Computed values

crystal & space group & case & functional & remark & result \\
\hline
Nb3Al & Pm-3n & free-standing 0.45 nm diameter [111] nanowire, 8 atoms per repeat, as Al2Nb6 & RPBE on rescaled r2SCAN geometries & partly reconstructed from the ideal cut; functionals differ widely on its moments & density of states at the Fermi level 0.556 states/(eV atom) \\
COH* → CO* + H* step on Al-terminated D0₂₃-ZrAl₃(110) & - & - & rev-vdW-DF2 & - & O-H distance in the transition state (breaking bond) 1.38 Å; magnitude of the transition state's imaginary frequency (rigid slab) 1074 cm-1; net Bader charge on the adsorbate in the transition state -2.21 e; zero-point correction to the forward barrier -0.18 eV \\
m-HfO₂(1̄11), initially bare, θ(HCl) = 3.1 nm⁻² & - & lateral cell area of 1.31 nm² & r2SCAN+rVV10 & a rebuilt layer, which a real surface needn't reach; from a provisional projection & mean Cl-Hf ICOHP (added Cl bonded to 1 Hf) -3.76 eV; mean Cl-Hf bond order ICOBI (added Cl bonded to 1 Hf) 0.58 \\
an Al vacancy with added 2 H near the interface of amorphous Al2O3 on amorphous InGaZnO4 & - & 1.8 Å into the amorphous Al2O3 from interface 1 & TASK & one site in one model; shallow levels aren't counted & stable charge across the gap of amorphous InGaZnO4 -1 e \\
bcc W Σ5 (210)[001] symmetrical tilt grain boundary containing H & - & interstitial solute, areal density 1.11 nm⁻² & LAK + Landauer transport & the same calculation in r2SCAN missed its lab check on pure metals' clean boundaries; may not be converged & specific resistance added to the clean boundary's 0 fΩ m²; specific resistance 1.59 fΩ m²; mean electron reflection probability 54.2 %; Landauer conductance per area 0.3416 ×10¹⁵ S/m² \\
alpha-GeSe & Pnma & interstitial Ag & r2SCAN+rVV10 & - & distance from the Ag atom to its nearest neighbour, Ge (charge +1) 2.45 Å; distance from the Ag atom to its nearest neighbour, Ge (charge -1) 2.45 Å \\
a-InGaZnO (In:Ga:Zn = 4:2:3) & - & In atom (bonded to 5 O; 2.65 Å from the defect) at an O vacancy holding one H (charge -1; as H on metal; the missing O was bonded to 1 In, 1 Ga and 2 Zn; nearest metals Zn at 1.6 Å, Ga at 1.7 Å, Zn at 2.0 Å, In at 2.6 Å and Zn at 3.2 Å) & r2SCAN & such values missed their lab check, which had only other elements; a learned potential made the glass; it may ionize in a larger cell; metals trap two of the electrons, and in HSE06 such forms are almost never as stable as charge +1 & quadrupole coupling C_Q of ¹¹⁵In 191 MHz; field-gradient asymmetry η 0.56 \\
amorphous ternary oxide containing indium and gallium in a mole ratio of 2 to 1 & - & O atom (bonded to 4 In; 3.26 Å from the defect) at an O vacancy holding two H (charge 0; as two H on metals; the missing O was bonded to 4 In; nearest metals In at 2.2 Å, In at 2.2 Å, In at 2.3 Å, In at 2.4 Å and Ga at 3.7 Å) & LAK on r2SCAN geometries & such values missed their lab check; a learned potential made the glass & quadrupole coupling C_Q of ¹⁷O 1.90 MHz \\
the reaction CH3CH2CH* → CH3CH2C* + H* on Rh(100) & - & - & harmonic transition-state theory on optB88-vdW//rev-vdW-DF2 & the same calculation in rev-vdW-DF2 missed its lab check on barriers & log10 of the forward rate constant in s⁻¹ (200 °C) 12.5; log10 of the forward rate constant in s⁻¹ (300 °C) 12.6; log10 of the forward rate constant in s⁻¹ (400 °C) 12.6; log10 of the backward rate constant in s⁻¹ (300 °C, per site at unit coverages) 5.2 \\
(101) surface of α-cristobalite SiO₂ with 4.9 Q³ silanols/nm² & - & band of the antisymmetric Si-O stretch of O bonded to two Si (one mode per cell) at the reacting site before the step O-SiMe3* + ZnEt2 → O-ZnEt* + SiMe3Et (earlier: SiMe3(NMe2) binds at O-H and loses NMe2 as HNMe2), lateral cell size 1.6 nm² & PBEsol & such values missed their lab check in r2SCAN+rVV10 & harmonic wavenumber 1055 cm-1 \\
Mo3Al & Pm-3n & V on Mo's site & PBEsol on r2SCAN geometries & not checked against measurements & solution energy (against bulk V and bulk Mo) -0.14 eV \\
BAs (F-43m) with O on 1.56% of the As sites (5.7×10²⁰ cm⁻³) & - & periodic array of neutral dopants, at the undoped r2SCAN lattice, site symmetry mm2 & r2SCAN & not checked against measurements; another form is close in energy, and other methods may prefer it & mean linear lattice strain if the cell were freed -0.042 %; linear lattice strain per dopant density -0.74 Å³; calculated change in the band gap from the dopants' lattice strain alone -0.001 eV \\
bare Pt(111) surface & - & C atom (in C12H9Co2O6; bonded to O and Co, and to Pt of the surface; one of 4 alike) of reacted dicobalt hexacarbonyl tert-butylacetylene (split into C12H9Co2O6 (on Pt) and H (on Pt)), θ = 0.94 nm⁻² & r2SCAN ΔSCF on r2SCAN+rVV10 geometries & its lab check passed, but had no case like this; other products may be lower & core-level C 1s binding energy (from the Fermi level, calibrated to one measured line) 285.66 eV \\
diamond cubic Si & - & Au_Si–S_Si pair, global-minimum configuration found for each charge state & HSE06 & - & transition level above the valence band top at a hydrostatic volume change of -1.5% (0/-1) 0.978 eV; transition level above the valence band top at a hydrostatic volume change of +1.5% (0/-1) 0.994 eV; transition level above the valence band top at -1% strain under uniaxial stress along [110] in the most favourable orientation (0/-1) 0.966 eV; transition level above the valence band top at +1% strain under uniaxial stress along [110] in the most favourable orientation (0/-1) 0.986 eV \\
α-Al₂O₃(0001) hydroxylated to 15.3 bridging OH per nm² & - & one impact of a neutral 25 eV Ar atom, normal incidence, aimed 0.1 Å from the highest Al atom, on a line passing 1.63 Å from H 0.8 Å above the top and 1.67 Å from H 0.8 Å above the top, slab at 0 K, at the moment of greatest force on the projectile & PBEsol on r2SCAN geometries & not checked against measurements; one trajectory, not a mean & potential energy (relative to the slab at rest and the projectile far away) 13.66 eV \\
wurtzite AlN & - & B_Al–Zr_Al pair, charge 0, spin 1/2, about C1 symmetry, nucleus: Zr with 5 N at 2.08 to 2.77 Å, part of the defect and with the most spin & HSE06 & not checked against measurements & quadrupole coupling eQVzz/h of ⁹¹Zr -24.1 MHz; field-gradient asymmetry η 0.69 \\
TiN & Fm3̄m & close-packed step with a square microfacet (A-step) on the Ti termination of the (111) surface, single-height step on vicinal (223) with 12.0 Å wide terraces, no reconstruction, PBEsol lowest-energy edge at midpoint chemical potentials, minimum coordination number 3 at N, 1.3 extra N atoms per repeat unit with respect to the bulk and terraces & PBEsol & - & lowering of the step energy by relaxation (per period) 961 meV; number of missing neighbours per period (within 2.53 Å, beyond the terraces') 0.00; step period 2.98 Å; step height 2.43 Å \\
gas-phase protolysis SiCl(CH3)3 + CH3C(O)OH → Si(CH3)3(OC(CH3)(O)) + HCl & - & - & transition-state theory with Eckart tunneling on ωB97M-V//ωB97X-D3(BJ) & this method missed its lab check on rates & log10 of the reaction probability per collision (100 °C, high-pressure limit) -18.4; log10 of the reaction probability per collision (200 °C, high-pressure limit) -15.8; log10 of the reaction probability per collision (300 °C, high-pressure limit) -14.1; log10 of the reaction probability per collision (400 °C, high-pressure limit) -12.9 \\
Ta₂N & P3̄1m & Fe diffusing by the vacancy mechanism, replacing tantalum, with a tantalum-site vacancy as its partner & r2SCAN & not checked against measurements & solute-vacancy binding energy (positive if they attract) 0.23 eV \\
HfO₂/Si(001) & - & O atom (bonded to 3 Hf at 2.03 to 2.14 Å; 2.8 Å from the defect's centre; 7.2 Å into the amorphous HfO2 from the interface) at an O vacancy (charge 0; 6.6 Å into the amorphous HfO2 from the interface) in a stack & PBEsol ΔSCF on HSE06 geometries & atoms' shifts narrowly missed their lab check; one small model of the interface & core-level O 1s binding-energy shift (relative to the same atom without the defect) -0.07 eV; initial-state part of the O 1s shift (relative to the same atom without the defect) 0.05 eV; final-state (screening) part of the O 1s shift (relative to the same atom without the defect) -0.12 eV \\
bare Ag(111) surface & - & reaction TiCl4 → TiCl3* + Cl* (dissociative adsorption), 1.15 nm² slab cell & transition-state theory on rev-vdW-DF2//r2SCAN+rVV10 & r2SCAN+rVV10 missed its lab check on barriers; a structure isn't fully relaxed & log10 of the rate of crossing the barrier in s⁻¹ (from the gas at 1 Torr, per free site, 100 °C) 1.1; log10 of the rate of crossing the barrier in s⁻¹ (from the gas at 1 Torr, per free site, 200 °C) 1.2; log10 of the rate of crossing the barrier in s⁻¹ (from the gas at 1 Torr, per free site, 300 °C) 1.4; log10 of the rate of crossing the barrier in s⁻¹ (from the gas at 1 Torr, per free site, 400 °C) 1.5; log10 of the rate constant of crossing the barrier in s⁻¹ (from the adsorbed state, 100 °C) 5.9; log10 of the rate constant of crossing the barrier in s⁻¹ (from the adsorbed state, 200 °C) 7.2 \\
Si dangling bond (backed by two Si and one O) with added NH2 near the interface of SiO2 on Si0.75Ge0.25(001) strained to Si & - & Si₀.₇₅Ge₀.₂₅ side of interface 2, d = 0.8 Å & r2SCAN & one site in one model; the site was built around H, so may be tight; a lower structure may be missing; its depth differs with its charge; not checked against measurements & binding energy (positive if bound) relative to a free NH2 radical (charge 0 before and after) 3.15 eV; binding energy (positive if bound) relative to a free NH2 radical (Fermi level at the VBM of Si0.75Ge0.25) 3.09 eV; binding energy (positive if bound) relative to a free NH2 radical (Fermi level at mid-gap of Si0.75Ge0.25) 3.15 eV; binding energy (positive if bound) relative to a free NH2 radical (Fermi level at the CBM of Si0.75Ge0.25) 3.15 eV \\
a-InGaZnO (In:Ga:Zn = 1:4:1) & - & O atom (bonded to 1 In, 1 Ga and 1 Zn at 1.79 to 2.09 Å), melt-quench model no. 7, without defects & r2SCAN & such values missed their lab check; a learned potential made the glass & quadrupole coupling C_Q of ¹⁷O -4.94 MHz; field-gradient asymmetry η 0.82 \\
Ge(110):H with one H per top Ge & - & etch step Br2(g) → Br (held as an anion, near the surface but with no covalent bond to it) + Br (on the site's own Ge and its neighbour Ge), with the surface's Ge-Ge (the named bond) parted (the first reaction of Br2 near the Ge-Ge chain bond of (*Ge)(*GeH)2GeBr), lateral cell area of 1.36 nm² & HSE06-D3(BJ)//r2SCAN+rVV10 & not checked against measurements & adsorption energy before reaction (negative if bound) -0.42 eV; reaction energy (from the separated reactants to the product) 0.23 eV \\